Calculations on VNbSe4 in P-6m2 (-0.8% biaxial strain in the (0001) plane) with DFT-LDA yield a calculated band gap of 0.00 eV.

With DFT-LDA, we obtain for Pb9TiO11 in P4 a hole mass (harmonic mean over directions) of 1.585 m_e.

With HSE, we obtain for a sheet of TiSnS4 a calculated smallest direct gap of 1.652 eV.

Calculations on tetragonal scandium tantalate (ScTaO4) in P-4m2 (using the AlTaO4 cell parameters) with DFT-LDA yield a calculated band gap of 2.42 eV.

Calculations on tetragonal ordered Cd0.5Hg0.5Br2 in P-4m2 ((001)-plane biaxial strain: +1%) with PBE+D3(BJ) yield a mean electronic relative permittivity of 4.336 and a long-wavelength refractive index (mean over directions) of 2.082.

Calculations on In2GaAlSb4 in P-4m2 (+2% uniaxial strain along [001]) with MACE-MPA-0 (machine-learned potential) yield a volume of 33.0 Å³ per atom.

Calculations on rhombohedral PbZnSeTe in R3m with GGA-PBE yield a calculated smallest direct gap of 0.973 eV.

Calculations on orthorhombic ordered W0.5Mo0.5Ge0.5Si1.5 in Amm2 (-1.5% [010] uniaxial strain) with GGA-PBE yield a lattice constant a of 4.611 Å, a lattice constant b of 4.531 Å, a lattice constant c of 7.989 Å, a density of 8.690 g/cm³, a mean distance to the nearest neighbour of 2.611 Å and a shortest distance from Ge to its first shell of neighbours of 2.627 Å.

With SevenNet-0 (machine-learned potential), we obtain for Li6CdGa5 in P3m1 (remark: without LO-TO splitting) a highest zone-center phonon of 286 cm⁻¹.

With DFT-LDA, we obtain for layered perovskite Sr2MoO4 a density of states within about 0.2 eV of the Fermi level of 0.355 states/eV per atom.

Calculations on orthorhombic ordered Hf0.5Zr0.5GeO4 in Pmmm with r2SCAN+rVV10 yield a formation energy of -2.70 eV per atom.

With PBE+D3, we obtain for orthorhombic Sr2Cu3O5 in Immm ((100)-plane biaxial strain: -3%) a density of states within about 0.2 eV of the Fermi level of 0.326 states/eV per atom.

Calculations on Ga5P2As2Sb in R3m with SevenNet-0 (machine-learned potential) yield a shear modulus (Hill average) of 24.79 GPa, a Young's modulus (Hill average) of 65.12 GPa, an elastic constant C11 of 91.92 GPa, an elastic constant C12 of 40.87 GPa, an elastic constant C13 of 37.45 GPa and an elastic constant C33 of 108.2 GPa.

Calculations on hexagonal AlB5N6 in P-62m with PET-OMat-S+D3(BJ) (machine-learned potential) yield a volume of 9.4 Å³ per atom.

With GGA-PBEsol, we obtain for cubic manganese disulfide (MnS2) in Pa-3 a magnetic moment of 0.33 μB per atom.

Calculations on tetragonal PbBe2Ge2 in P4/nmm (+4.5% strain along the [100] axis, no transverse cell relaxation) with PW91 yield a calculated band gap of 0.00 eV.